compound & system & method & remark & result \\
\hline
amorphous oxide with a metal composition of In:Ga:Zn = 1:3:6 & O atom (bonded to 1 Ga and 2 Zn; 3.70 Å from the defect) at interstitial H (charge +1; as a hydroxyl; nearest metals Zn at 2.2 Å, Zn at 2.4 Å, Ga at 2.4 Å, In at 2.7 Å and Zn at 2.8 Å) & DFT-r2SCAN & such values missed their lab check; a learned potential made the glass & oxygen-17 quadrupolar coupling C_Q 4.02 MHz; EFG tensor asymmetry 0.35 \\
amorphous In2O3 & O atom (bonded to 4 In at 2.09 to 2.21 Å), defect-free, quenched sample 5 & r2SCAN with semicore states & such values missed their lab check; a learned potential made the glass & oxygen-17 quadrupolar coupling C_Q 1.64 MHz \\
amorphous indium-gallium oxide (1:2 In:Ga) & O atom (bonded to 1 In and 2 Ga; 2.81 Å from the defect) at an O vacancy holding two H (charge +2; as one H on metal and a hydroxyl; the missing O was bonded to 3 Ga; nearest metals Ga at 2.0 Å, Ga at 2.1 Å, Ga at 2.3 Å, Ga at 2.8 Å and Ga at 3.1 Å) & LAK on r2SCAN geometries & such values missed their lab check; a learned potential made the glass & oxygen-17 quadrupolar coupling C_Q 5.58 MHz \\
amorphous oxide with a metal composition of In:Ga:Zn = 10:1:1 & O atom (bonded to 4 In; 3.31 Å from the defect) at an O vacancy holding one H (charge +1; as H on metal; the missing O was bonded to 2 Ga and 1 Zn; nearest metals Ga at 1.8 Å, Zn at 1.9 Å, Ga at 2.8 Å, Ga at 3.2 Å and In at 3.5 Å) & DFT-r2SCAN & such values missed their lab check; a learned potential made the glass & oxygen-17 quadrupolar coupling C_Q 1.94 MHz; EFG tensor asymmetry 0.64 \\
amorphous gallium-zinc oxide (1:5 Ga:Zn) & O atom (bonded to 1 Ga and 2 Zn at 1.85 to 2.05 Å), defect-free, quenched sample 4 & r2SCAN with semicore states & such values missed their lab check; a learned potential made the glass & oxygen-17 quadrupolar coupling C_Q 4.12 MHz \\
amorphous indium-zinc oxide (1:2 In:Zn) & O atom (bonded to 3 In and 1 Zn; 3.86 Å from the defect) at interstitial H (charge -1; as H on metal; nearest metals Zn at 1.9 Å, In at 1.9 Å, Zn at 1.9 Å, Zn at 3.2 Å and Zn at 3.2 Å) & LAK on r2SCAN geometries & such values missed their lab check; a learned potential made the glass; usually not the lowest form at this charge; includes a lasting rearrangement of the glass & oxygen-17 quadrupolar coupling C_Q 1.29 MHz \\
amorphous oxide with a metal composition of In:Ga:Zn = 4:2:3 & O atom (bonded to 2 In and 1 Zn; 3.48 Å from the defect) at an O vacancy (charge +2; the missing O was bonded to 2 In, 1 Ga and 1 Zn; nearest metals In at 2.1 Å, Zn at 2.3 Å, Ga at 2.5 Å, In at 2.7 Å and In at 3.4 Å) & DFT-r2SCAN & such values missed their lab check; a learned potential made the glass & oxygen-17 quadrupolar coupling C_Q 4.87 MHz; EFG tensor asymmetry 0.26 \\
amorphous oxide with a metal composition of In:Ga:Zn = 3:1:1 & O atom (bonded to 2 In and 2 Ga; 3.66 Å from the defect) at an O vacancy with one H 3.6 Å away (charge -1; as H on metal; the missing O was bonded to 3 In; the metals nearest to the vacant site are Ga at 1.7 Å, In at 1.7 Å, In at 2.3 Å, In at 3.1 Å and In at 3.1 Å) & HSE06 on r2SCAN geometries & such values missed their lab check; a learned potential made the glass; it may ionize in a larger cell; metals trap two of the electrons, and in HSE06 such forms are almost never as stable as charge +1 & oxygen-17 quadrupolar coupling C_Q -3.23 MHz \\
amorphous Ga-Zn oxide (Ga:Zn = 1:2) & O atom (bonded to 2 Ga and 1 Zn; 3.06 Å from the defect) (the lower in coupling of 2 such) at interstitial H (charge +1; as a hydroxyl; nearest metals Zn at 2.4 Å, Zn at 2.5 Å, Ga at 2.6 Å, Zn at 2.7 Å and Ga at 3.4 Å) & HSE06 on r2SCAN geometries & such values missed their lab check; a learned potential made the glass; includes a lasting rearrangement of the glass & oxygen-17 quadrupolar coupling C_Q 4.39 MHz \\
amorphous indium-zinc oxide (5:1 In:Zn) & O atom (bonded to 3 In and 1 Zn; 3.04 Å from the defect) at interstitial H (charge -1; as H on metal; nearest metals In at 1.7 Å, In at 1.8 Å, In at 2.7 Å, Zn at 3.4 Å and Zn at 3.6 Å) & DFT-r2SCAN & such values missed their lab check; a learned potential made the glass; usually not the lowest form at this charge & oxygen-17 quadrupolar coupling C_Q -2.42 MHz; EFG tensor asymmetry 0.85 \\
amorphous oxide with a metal composition of In:Ga:Zn = 1:2:1 & O atom (bonded to 2 In and 2 Ga; 3.75 Å from the defect) at an O vacancy (charge +2; the missing O was bonded to 1 In and 3 Ga; nearest metals In at 2.0 Å, Ga at 2.3 Å, Ga at 2.3 Å, Ga at 2.6 Å and Ga at 3.4 Å) & LAK on r2SCAN geometries & such values missed their lab check; a learned potential made the glass; includes a lasting rearrangement of the glass & oxygen-17 quadrupolar coupling C_Q 2.13 MHz \\
amorphous InGaZnO4 of low density (4.75 g/cm³) & O atom (bonded to 2 Ga and 1 Zn; to 2 Ga and 2 Zn without the defect; 3.39 Å from the defect) at two interstitial H from a split H2 (charge 0; as one H on metal and a hydroxyl; the metals nearest to either H are Zn at 1.6 Å, Ga at 2.5 Å, Zn at 2.5 Å, Ga at 3.2 Å and In at 3.7 Å) & LAK on r2SCAN geometries & such values missed their lab check; a learned potential made the glass & oxygen-17 quadrupolar coupling C_Q 4.00 MHz \\
Ga2O3 in the amorphous state & O atom (bonded to 3 Ga at 1.86 to 1.92 Å) (the higher in coupling of 2 such), defect-free, quenched sample 7 & r2SCAN with semicore states & such values missed their lab check; a learned potential made the glass & oxygen-17 quadrupolar coupling C_Q 7.41 MHz \\
amorphous Ga-Zn oxide (Ga:Zn = 2:1) & O atom (bonded to 3 Ga; 2.47 Å from the defect) at an O vacancy holding one H (charge +1; as H on metal; the missing O was bonded to 3 Ga; nearest metals Ga at 1.6 Å, Ga at 2.2 Å, Ga at 2.7 Å, Zn at 3.2 Å and Ga at 3.5 Å) & HSE06 on r2SCAN geometries & such values missed their lab check; a learned potential made the glass & oxygen-17 quadrupolar coupling C_Q 5.47 MHz \\
amorphous indium-gallium oxide (1:1 In:Ga) & O atom (bonded to 2 In and 1 Ga; 2.55 Å from the defect) at an O vacancy holding two H (charge 0; as two H on metals; the missing O was bonded to 2 In and 1 Ga; nearest metals Ga at 1.7 Å, In at 2.2 Å, In at 2.2 Å, In at 3.6 Å and Ga at 3.7 Å) & DFT-r2SCAN & such values missed their lab check; a learned potential made the glass & oxygen-17 quadrupolar coupling C_Q 5.82 MHz; EFG tensor asymmetry 0.27 \\
amorphous oxide with a metal composition of In:Ga:Zn = 1:1:2 & O atom (bonded to 1 In, 1 Ga and 2 Zn; 2.50 Å from the defect) at an O vacancy holding two H (charge 0; as two H on metals; the missing O was bonded to 1 In, 1 Ga and 2 Zn; nearest metals In at 2.1 Å, Zn at 2.1 Å, Zn at 2.1 Å, Ga at 2.5 Å and Zn at 3.4 Å) & HSE06 on r2SCAN geometries & such values missed their lab check; a learned potential made the glass & oxygen-17 quadrupolar coupling C_Q -2.82 MHz \\